With r²SCAN, we obtain for monoclinic CaCuF$_{5}$ (C2/c) a maximum phonon frequency of 647 cm-1, a highest LO phonon frequency at Γ of 647 cm-1, an average phonon wavenumber of 278 cm-1, a first-moment Debye temperature of 533 K, a max. phononic bandgap width of 30 cm-1 and a vibrational zero-point energy of 51.7 meV per atom. With r²SCAN, we obtain for α-silver antimony disulfide (C2/c) an ε(0) of 14.8. Calculations on cementite-type PPd$_{3}$ with r²SCAN yield a calculated bandgap energy of 0.00 eV. Measurements on it find a band gap of 0 eV (Fe3C type, oP16, a metal, no gap). With r2SCAN+U, we obtain for tetragonal Ba$_{2}$MnNbO$_{6}$ (I4/mmm) a maximum phonon frequency of 781 cm-1, an average phonon wavenumber of 304 cm-1, a first-moment Debye temperature of 584 K, a max. phononic bandgap width of 96 cm-1, a vibrational zero-point energy of 56.6 meV per atom and a constant-volume specific heat (Cv, 298 K) of 0.393 kJ/(kg K). Calculations on orthorhombic AsAuS (Pca2$_{1}$) with r2SCAN+rVV10 yield a gold phonon band centre of 103 cm-1, an arsenic phonon band centre of 181 cm-1 and a sulfur phonon band centre of 269 cm-1. Calculations on orthorhombic BNa$_{2}$O$_{5}$U (Cmcm) with r2SCAN+U yield a B–O nearest-neighbor distance of 1.36 angstrom, a U–O nearest-neighbor distance of 1.91 angstrom and a Na–O nearest-neighbor distance of 2.36 angstrom. With r2SCAN with spin–orbit coupling, we obtain for holes in Cu2InAlTe4 (I-4) (remark: The undoped crystal's own electrons and holes change the coefficient by 10 μV/K or more up to 10¹⁸ per cm³ at 900 K, and the second set's often at heavier doping and lower temperature too. Those values hang on the gap, and on giving electrons and holes the same relaxation time. r2SCAN usually makes a gap too narrow. HSE06 gives these bands a gap of 1.34 eV) a Seebeck coefficient (1e+18 cm⁻³ doping, 600 K) of 564 μV K⁻¹, a Seebeck coefficient (1e+19 cm⁻³ doping, 600 K) of 368 μV K⁻¹, a Seebeck coefficient (1e+20 cm⁻³ doping, 600 K) of 187 μV K⁻¹ and a Seebeck coefficient (1e+21 cm⁻³ doping, 600 K) of 75 μV K⁻¹. Calculations on 3R-CNb$_{2}$S$_{2}$ with r2SCAN+rVV10 yield a one-dimensional rms displacement of Nb atoms at 298 K of 0.069 angstrom, a one-dimensional rms displacement of C atoms at 298 K of 0.072 angstrom and a one-dimensional rms displacement of S atoms at 298 K of 0.074 angstrom.